Computed values

RbBr (space group Fm-3m, No. 225), on the lattice of RbI | RPBE | harmonic average of the effective mass of holes over crystal directions: 2.645 mₑ
Ba2SrZr3O9 (space group Pmm2, No. 25) | GGA-PBEsol (remark: doubtful) | harmonic average of the effective mass of holes over crystal directions: 1.382 mₑ
TiSiC2 (space group P3m1, No. 156), on the lattice of ZrSiC2 | GLLB-SC | harmonic average of the effective mass of holes over crystal directions: 0.692 mₑ
InAl3P2As2 (space group R3m, No. 160), -2.25% biaxial strain in the (0001) plane, other dimensions held | GGA-PBE | harmonic average of the effective mass of holes over crystal directions: 0.301 mₑ
K3SbTe4 (space group R3c) | GGA-PBE | harmonic average of the effective mass of holes over crystal directions: 0.945 mₑ
YSc2In2N5 (space group R3m) | GGA-PBE | harmonic average of the effective mass of holes over crystal directions: 0.429 mₑ
Zn2HfSiO6 (space group R3, No. 146) | GGA-PBEsol | harmonic average of the effective mass of holes over crystal directions: 1.271 mₑ
NaBiS2 (space group R-3m, No. 166), +1.6% biaxial strain in the (0001) plane | GGA-PBEsol | harmonic average of the effective mass of holes over crystal directions: 0.781 mₑ | strain energy: 3.337 meV/atom | average in-plane normal stress (+ tensile, − compressive): 1.478 GPa
Sr2ZrTiO6 (space group Fm-3m, No. 225) | GGA-PBE | harmonic average of the effective mass of holes over crystal directions: 1.227 mₑ
ZnSnO2 (space group P4mm, No. 99) | vdW-DF2 (remark: doubtful) | harmonic average of the effective mass of holes over crystal directions: 1.486 mₑ
In2Te5 (space group I4/m) | SCAN | harmonic average of the effective mass of holes over crystal directions: 0.434 mₑ
K2CoI4 (space group P21/m, No. 11), +1.6% biaxial strain in the (001) plane | GGA-PBEsol (remark: doubtful) | harmonic average of the effective mass of holes over crystal directions: 3.077 mₑ
WSSe, freestanding sheet, +0.8% biaxial strain in its plane | GGA-PBEsol | harmonic average of the effective mass of holes over crystal directions: 2.727 mₑ | strain energy: 1.948 meV/atom | average in-plane stress (tensile positive): 1.254 N/m
Sn2Ge2SeTe3 (space group Cm, No. 8), +1.5% uniaxial strain along [001], other dimensions held | r²SCAN | harmonic average of the effective mass of holes over crystal directions: 0.307 mₑ
Cd2Zn8S8TeSe (space group Pm, No. 6), +1.5% uniaxial strain along [100] | GGA-PBE | harmonic average of the effective mass of holes over crystal directions: 0.319 mₑ
orthorhombic ZnSiN2 (space group Pna21) | r2SCAN+rVV10 | harmonic average of the effective mass of holes over crystal directions: 1.167 mₑ
Pb4ZnS2Te3 (space group Cm) | GGA-PBE | harmonic average of the effective mass of holes over crystal directions: 0.855 mₑ
Pb2ZrSnO6 (space group Pmm2, No. 25) | GGA-PBE (remark: doubtful) | harmonic average of the effective mass of holes over crystal directions: 1.764 mₑ
MoS2, freestanding sheet, -1.2% biaxial strain in its plane | non-SCC DFTB+LJ (tight binding) | harmonic average of the effective mass of holes over crystal directions: 0.786 mₑ | strain energy: 5.682 meV/atom | average in-plane stress (tensile positive): -2.430 N/m
ScSbSeTe2 (space group Cm) | rev-vdW-DF2 | harmonic average of the effective mass of holes over crystal directions: 0.277 mₑ
Cd4HgS5 (space group R3m, No. 160) | PW91 | harmonic average of the effective mass of holes over crystal directions: 0.251 mₑ
CaCuF4 (space group I4/mcm, No. 140), on the lattice of CaFeF4 | GGA-PBEsol (remark: doubtful) | harmonic average of the effective mass of holes over crystal directions: 2.752 mₑ
RbScTiO4 (space group I4mm, No. 107) | BLYP | harmonic average of the effective mass of holes over crystal directions: 4.180 mₑ
PbCdSSe (space group P3m1, No. 156), +1% uniaxial strain along [11-20], other dimensions held | GGA-PBEsol | harmonic average of the effective mass of holes over crystal directions: 0.478 mₑ | strain energy: 0.727 meV/atom | uniaxial tensile stress (negative in compression): 0.926 GPa
CdS (space group P63mc), on the lattice of CdSe | rVV10 | harmonic average of the effective mass of holes over crystal directions: 0.224 mₑ; vs measured: unstrained CdS (P63mc): hole mass 0.8 m_e (300 K)
SnPbBr4 (space group P2/m, No. 10), +3.6% shear strain between [010] and [001] | LDA | harmonic average of the effective mass of holes over crystal directions: 0.888 mₑ
HfTiO4 (space group R-3m, No. 166) | LDA+U | harmonic average of the effective mass of holes over crystal directions: 0.661 mₑ
Sn2GeSi3N8 (space group Pm), +2.4% uniaxial strain along [001] | GGA-PBE (remark: doubtful) | harmonic average of the effective mass of holes over crystal directions: 3.038 mₑ
calcite LuBO3 (space group R-3c), +2% biaxial strain in the (0001) plane | r2SCAN+D3(BJ) | harmonic average of the effective mass of holes over crystal directions: 1.363 mₑ
In2AlGaSSe3 (space group P3m1, No. 156), +0.8% uniaxial strain along [1-100] | LDA | harmonic average of the effective mass of holes over crystal directions: 0.183 mₑ
KYSn2O6 (space group P4/mmm, No. 123) | GGA-PBEsol | harmonic average of the effective mass of holes over crystal directions: 1.528 mₑ
alpha-NaS (space group P-62m, No. 189) | AM05 | harmonic average of the effective mass of holes over crystal directions: 1.043 mₑ